Simulation summary

With r²SCAN, we obtain for Nb4Co2N in Fd-3m a slope of ω(P) for the highest-energy phonon of 4.0 cm-1/GPa, a mode Grüneisen parameter γ(ω_max) of 1.64, a min. Grüneisen γ (modes ≥ 50 cm-1) of 0.8 and a B of 230 GPa.
Calculations on RbNdTe2 in R-3m with r2SCAN with spin–orbit coupling yield an intrinsic carrier density at 900 K of 3.2e+16 cm⁻³.
Calculations on RhGeS in P21 with r²SCAN yield a highest polar longitudinal optical phonon frequency of 398 1/cm.
Calculations on Sr2FePtO6 in P21/c with r2SCAN+U (remark: without LO-TO splitting) yield a maximum zone-center phonon frequency (no LO-TO splitting) of 727 1/cm.
With r²SCAN, we obtain for BaSr3Sb2O in I4mm a refractive index n_⊥ for polarisation normal to c of 2.753 and a refractive index for polarisation parallel to the c-axis of 2.641.
Calculations on Zn2InCr3S8 in R-3m (at 300 K) with r²SCAN yield a lattice component of thermal conductivity (κ_l) of 11 W/(m K), a lattice thermal conductivity without isotope scattering of 12 W/(m K), a lattice thermal conductivity κ_L for 100 nm grains of 4.8 W/(m K), a thermal diffusivity α (lattice only) of 5.8 mm²/s, a constant-volume volumetric heat capacity ρc_v of 1.96 MJ/(m³ K) and a heat-capacity-weighted relative anharmonic linewidth (% of phonon frequency) of 0.99.
Calculations on Ba2ScAlSe5 in Cmc21 (at 600 K) with r2SCAN+rVV10 yield a lattice thermal conductivity κ_L in the a direction of 1.8 W/(m K), a b-axis lattice thermal conductivity of 0.56 W/(m K) and a phonon thermal conductivity parallel to c of 0.74 W/(m K).
Calculations on inverse perovskite LiBaH3 with r²SCAN yield a formation energy per atom of -0.6 eV/atom.
Calculations on β-SrAl2O4 in P63 with r²SCAN yield a centre of the most intense infrared absorption band of 824 1/cm, a highest infrared intensity among the vibrational modes of 712 km/mol, a total infrared intensity of 4187 km/mol and a highest polar longitudinal optical phonon frequency of 935 1/cm.
With r2SCAN+rVV10, we obtain for K3PS4 in Pnma a single-axis rms displacement u_rms (K, 298 K) of 0.167 Å, a single-axis rms displacement u_rms (P, 298 K) of 0.115 Å and a single-axis rms displacement u_rms (S, 298 K) of 0.142 Å.
Calculations on ZnCo(PO4)(OH) in P-1 (at 300 K) with r2SCAN+U yield a lattice thermal conductivity κ_L in the a direction of 4.8 W/(m K), a b-axis lattice thermal conductivity of 5.4 W/(m K) and a phonon thermal conductivity parallel to c of 3.4 W/(m K).
With r²SCAN, we obtain for CaIr(BO3)2 in R-3 (at 600 K) a median group velocity v_g of the heat carriers in the most thermally resistive direction of 2.1 km/s and a median phonon scattering time for heat-carrying modes in the direction of poorest heat conduction of 9.2 ps.
With r²SCAN, we obtain for NaB(OH)4 in P212121 an electron Fröhlich parameter α_e of 3.10, an E_b (electron polaron) of 202 meV, a polaron mass for electrons of 1.0 m_0, a Fröhlich α (holes) of 14.0 and an average LO phonon energy of 62 meV.
Calculations on MgNiSnO4 in Imma (at 300 K) with r2SCAN+U yield a 50% thermal conductivity accumulation frequency at 100 nm grain size of 97 1/cm and a 90% thermal conductivity accumulation frequency at 100 nm grain size of 266 1/cm.
Calculations on Ca3MgO4 in Cmmm with r²SCAN yield an average LO phonon energy of 68 meV.
With r²SCAN, we obtain for Li2O2 in P-62m (at 300 K) a lattice thermal conductivity κ_L in the a direction of 6.9 W/(m K), a b-axis lattice thermal conductivity of 6.9 W/(m K) and a phonon thermal conductivity parallel to c of 11 W/(m K).